Calculated properties

Formula, Space group, Theory, Result
Bi2NpRb2S6, C2/m, r2SCAN+rVV10, distance to the next valence band of its spin 0.28 eV
At6Rb2Zr, Fm-3m, r2SCAN+rVV10, volume 45.5 Å³ per atom
Al3RhS6, R-3, DFT (r2SCAN), formation energy -1.01 eV per atom
Au2CaZn5, Immm, DFT (r2SCAN), reflectance (450 nm) 73 %; reflectance (550 nm) 73 %; reflectance (633 nm) 73 %; reflectance (650 nm) 74 %
CuPtSn2Y, I-4m2, DFT (r2SCAN), permittivity at 633 nm (ε1) -0.77; permittivity at 633 nm (ε2) 15
BiInNbO6, P42nm, DFT (r2SCAN), absorption of a small sphere in water (400 to 700 nm) 9.4 μm²/μm³; absorption of a small sphere in water (700 to 1350 nm) 11 μm²/μm³
Ag3F7Zn, Cm, DFT (r2SCAN), shear modulus 16.0 GPa; Young's modulus 43.8 GPa; Poisson ratio 0.37; density 5.81 g/cm³; hydrostatic bulk modulus 45.4 GPa; universal anisotropy index 3.1
In3IrTi12, P4/mmm, DFT (r2SCAN), resistivity times mean free path along worst axis 36.6 ×10⁻¹⁶ Ω m²; spin polarisation of current 36 %